Formula & System & Theory & Remark & Result \\
\hline
amorphous Ga-Zn oxide (Ga:Zn = 2:1) & Ga atom (bonded to 4 O; 3.15 Å from the defect) at an O vacancy holding one H (charge -1; as H on metal; the missing O was bonded to 2 Ga and 1 Zn; nearest metals Ga at 1.7 Å, Zn at 2.0 Å, Ga at 2.5 Å, Zn at 3.0 Å and Ga at 3.1 Å) & HSE06 on r2SCAN geometries & such values missed their lab check; a learned potential made the glass; metals trap two of the electrons & ⁷¹Ga quadrupole coupling C_Q (eQV_zz/h) -15.8 MHz \\
dissociation of adsorbed RuF5 into RuF4* and F* on the Ru/Si-terminated (110) surface of CsCl-type RuSi at an I precoverage of 4.1 nm⁻² & 0.97 nm² cell & rev-vdW-DF2 & this method missed its lab check on clean surfaces' barriers; the surface itself rearranges; an adsorbed state may be short-lived; it may split as it lands; the layer rearranges into a higher form than its reference, and a lower one may exist; no saddle, as the path falls straight to the products & maximum energy along the proposed reaction path, relative to the adsorbed reactant 0.00 eV \\